Calculated properties

Within optB86b-vdW, the bilayer with SnS2 below and PtSSe above, AbC AcB stacking, PtSSe layered S-Pt-Se from the bottom (sites labeled bottom to top, uppercase for anions and lowercase for cations, strained to the same lattice parameter) (remark: not checked against measurements; sensitive to the choice of valence shells) is found to have an interlayer spacing between the facing atomic planes of 2.912 Å.

Within r2SCAN ΔSCF on r2SCAN+rVV10 geometries, a surface Zr atom (bonded to 6 O, and to N of the adsorbate; 1.4 Å below the adsorbate-free surface's top heavy atom; one of 2 alike) beside intact adsorbed benzotriazole on clean m-ZrO2(-111) (adsorbate coverage of 0.75 per nm²) (remark: its lab check passed, but had no case like this; its calibration, in a metal, may not carry over; less sure for a transition metal in a compound) is found to have a core-level Zr 3d5/2 binding energy (from the vacuum level of the adsorbate-free surface, calibrated to one measured line) of 186.80 eV.

the reaction SiI3N(CH3)2* → SiI2N(CH3)2* + I* on Mo/Si-terminated tetragonal MoSi2(110) was studied in RPBE//rev-vdW-DF2 (remark: not checked against measurements; an adsorbate has partly split), where its reaction energy (each species adsorbed separately) equals -1.08 eV.

the surface reaction Si2H6(ad) → SiH3SiH2(ad) + H(ad) on the Si termination of C54-TiSi2(111) in the presence of 5.9 preadsorbed I atoms per nm² (A = 1.36 nm²) was studied in rev-vdW-DF2 (remark: this method missed its lab check on clean surfaces' barriers; the layer has a lower arrangement that the search missed; the surface itself rearranges; the layer rearranges into a higher form than its reference, and a lower one may exist; it binds differently on the clean surface), where its energy of the transition state less that on the clean surface, both relative to the gas equals 0.77 eV.

Within r2SCAN+rVV10, isolated Co_ad on Cu(100) with a 1/4 ML S adlayer (remark: this method missed its lab check on metal adatoms; the added element's arrangement is assumed) is found to have an adsorption energy from the free atom (negative if bound) of -3.796 eV.

Within r²SCAN, an O atom (bonded to 4 In; 3.80 Å from the defect) at an O vacancy holding one H (charge -1; as H on metal; the missing O was bonded to 4 In; nearest metals In at 1.9 Å, In at 2.1 Å, In at 2.4 Å, In at 2.9 Å and Ga at 3.5 Å) in amorphous In-Ga-Zn-O (In:Ga:Zn = 3:2:1) (remark: such values missed their lab check; a learned potential made the glass; it may ionize in a larger cell; metals trap two of the electrons, and in HSE06 such forms are almost never as stable as charge +1) is found to have a quadrupole coupling C_Q of ¹⁷O of 3.20 MHz and a field-gradient asymmetry η of 0.75.

Within GGA-PBEsol, a single Au adatom on Rh(111) under 1.5% of biaxial tension is found to have a distance to the nearest Rh atom (at the easiest hop's saddle) of 2.58 Å, a height above the clean surface's outermost atom (at the easiest hop's saddle) of 2.14 Å, a Bader charge (at the easiest hop's saddle) of -0.16 e and a magnitude of its Hirshfeld spin moment (at the easiest hop's saddle) of 0.00 μB.

Within r²SCAN, interstitial H in θ-Al2O3 (C2/m) (charge -1, Cs symmetry, local vibrational mode: the 3rd highest of 3, a bend or wag of H across its bonds to Al and Al) is found to have a share of the mode's kinetic energy (on the defect's H) of 0.92.

A Zn atom (bonded to 4 O at 1.98 to 2.12 Å) in amorphous InZnO_x (In/Zn = 2/1) (no defects, quench #6) was studied in r²SCAN (remark: such values missed their lab check; a learned potential made the glass), where its quadrupole coupling C_Q of ⁶⁷Zn equals -17.2 MHz and its field-gradient asymmetry η equals 0.81.

Within r²SCAN, Mg interstitial in a-Ru80P20 (initially placed in the largest voids and relaxed, averaged over sites) (remark: not checked against measurements; a learned potential made the glass; other atoms move most in some hops; some hops end in hardly any well) is found to have a solution energy at the easiest hop's saddle (against bulk Mg) of 1.85 eV.

Migration of the I interstitial in HfN (hafnium mononitride) (Fm-3m, cubic) (in its equilibrium configuration I kicks out a host N atom and occupies its site) was studied in RPBE + harmonic transition-state theory on rescaled r2SCAN geometries and vibrations (remark: not checked against measurements; the lowest interstitial has a host atom off its site, which may take a high barrier to reach; the small cell strains the interstitial, raising its energy; the small cell strains the saddle, raising its energy; a lower path may have been missed; most of the impurity would be trapped at vacancies, so a measured diffusivity would be lower; reaching this path from the most stable site may cost more), where its log10 of the diffusivity in m²/s (100 °C) equals -50.8, its log10 of the diffusivity in m²/s (400 °C) equals -31.2, its log10 of the diffusivity in m²/s (800 °C) equals -22.1, its activation energy of diffusion (Arrhenius slope at 400 °C) equals 3.25 eV and its log10 of the diffusion prefactor D0 in m²/s (400 °C) equals -6.8.

Within r2SCAN+rVV10, a surface Co atom (bonded to 5 Si, and to O of the adsorbate; 0.5 Å below the adsorbate-free surface's top heavy atom) beside reacted RuO4 (split into O3Ru (on Co and Si) and O (on Co and Si)) on clean CoSi2(111) surface with Si–Co–Si trilayer termination (adsorbate coverage of 0.91 per nm²) (remark: other products may be lower) is found to have a shortest bond length Co-Si of 2.29 Å, a longest bond length Co-Si of 2.39 Å and a bond length Co-O (to the adsorbate) of 1.90 Å.